BrO4SSc (C2/c) | G₀W₀@r2SCAN, before the exciton | calculated Eg (G0W0, no excitonic correction) 6.72 eV
AlB6Ga5O18 (P-3) | G₀W₀@r2SCAN, before the exciton | calculated Eg (G0W0, no excitonic correction) 7.44 eV
InReO4F2 (P1) | G₀W₀@r2SCAN, before the exciton | calculated Eg (G0W0, no excitonic correction) 5.03 eV
Zn3(SO4)2(TeO3) (P1) | G₀W₀@r2SCAN, before the exciton | calculated Eg (G0W0, no excitonic correction) 7.07 eV
Al3F12K2Li (R-3m) | G₀W₀@r2SCAN, before the exciton | calculated Eg (G0W0, no excitonic correction) 11.95 eV
GaP3O9 (P-6c2) | G₀W₀@r2SCAN, before the exciton | calculated Eg (G0W0, no excitonic correction) 8.78 eV
CaHSBr (P63mc) | G₀W₀@r2SCAN, before the exciton | calculated Eg (G0W0, no excitonic correction) 6.76 eV
hexagonal perovskite H3MgRb | G₀W₀@r2SCAN, before the exciton | calculated Eg (G0W0, no excitonic correction) 5.32 eV
CsH2P (Cmcm) | G₀W₀@r2SCAN, before the exciton | calculated Eg (G0W0, no excitonic correction) 3.82 eV
H4MgP2 (I-4m2) | G₀W₀@r2SCAN, before the exciton | calculated Eg (G0W0, no excitonic correction) 5.61 eV
AlO4P-20 | G₀W₀@r2SCAN, before the exciton | calculated Eg (G0W0, no excitonic correction) 9.84 eV
okayamalite (B2Ca2O7Si) | G₀W₀@r2SCAN, before the exciton | calculated Eg (G0W0, no excitonic correction) 9.07 eV
normal spinel Mg2O4Ti | G₀W₀@r2SCAN, before the exciton | calculated Eg (G0W0, no excitonic correction) 7.39 eV
H2PRb (P21/m) | G₀W₀@r2SCAN, before the exciton | calculated Eg (G0W0, no excitonic correction) 4.31 eV
LaNaO2 (I41/amd) | G₀W₀@r2SCAN, before the exciton | calculated Eg (G0W0, no excitonic correction) 5.19 eV
Li6NbPS8 (F-43m) | G₀W₀@r2SCAN, before the exciton | calculated Eg (G0W0, no excitonic correction) 5.40 eV
Br2CdSSn (Cmcm) | G₀W₀@r2SCAN, before the exciton | calculated Eg (G0W0, no excitonic correction) 3.49 eV
Ba2O6ScV (Fm-3m) | G₀W₀@r2SCAN, before the exciton | calculated Eg (G0W0, no excitonic correction) 2.71 eV
H2O2Si (Im-3) | G₀W₀@r2SCAN, before the exciton | calculated Eg (G0W0, no excitonic correction) 10.76 eV
CaF2·6H2O (R-3) | G₀W₀@r2SCAN, before the exciton | calculated Eg (G0W0, no excitonic correction) 10.02 eV
Cl3RbSn (Pnma) | G₀W₀@r2SCAN, before the exciton | calculated Eg (G0W0, no excitonic correction) 2.97 eV
B3LuO6 (Pca21) | G₀W₀@r2SCAN, before the exciton | calculated Eg (G0W0, no excitonic correction) 8.88 eV
B2O3-I | G₀W₀@r2SCAN, before the exciton | calculated Eg (G0W0, no excitonic correction) 10.29 eV
Cd3Cs2Nb2S9 (P1) | G₀W₀@r2SCAN, before the exciton | calculated Eg (G0W0, no excitonic correction) 3.59 eV